Simulation summary

Compound, Symmetry, Method, Gap slope with pressure [meV/GPa], Theoretical gap slope with log volume [eV], Theoretical least direct gap slope with log volume [eV], Hydrostatic bulk modulus [GPa]
hexagonal LiLa3GeS7, P6_3, r2SCAN meta-GGA, -23.7, 1.51, 0.63, 63.9